A15 V3Si [Pm-3n] | r2SCAN | mean Bader charge (V) 0.50 e | mean Bader charge (Si) -1.49 e
Hf6TiSb2 [P-62m, No. 189] | r2SCAN | mean Bader charge (Hf) 0.75 e | mean Bader charge (Ti) -0.78 e | mean Bader charge (Sb) -1.85 e
SrBe6ON4 [C2/c, No. 15] | r2SCAN | mean Bader charge (Sr) 1.57 e | mean Bader charge (Be) 1.72 e | mean Bader charge (O) -1.69 e | mean Bader charge (N) -2.55 e
Y3Pt12Ga [P4/mmm] | r2SCAN | mean Bader charge (Y) 1.80 e | mean Bader charge (Pt) -0.53 e | mean Bader charge (Ga) 0.98 e
YPtAl3 [I4mm, No. 107] | r2SCAN | mean Bader charge (Y) 1.70 e | mean Bader charge (Pt) -3.76 e | mean Bader charge (Al) 0.69 e
CoNi2Pd [R3m, No. 160] | r2SCAN | mean Bader charge (Co) 0.15 e | mean Bader charge (Ni) 0.02 e | mean Bader charge (Pd) -0.20 e
Nb12Ga3Sn [Pmmm] | r2SCAN | mean Bader charge (Nb) 0.30 e | mean Bader charge (Ga) -0.87 e | mean Bader charge (Sn) -1.02 e
YTi2Rh4Al [R-3m, No. 166] | r2SCAN | mean Bader charge (Y) 1.64 e | mean Bader charge (Ti) 1.44 e | mean Bader charge (Rh) -1.61 e | mean Bader charge (Al) 1.94 e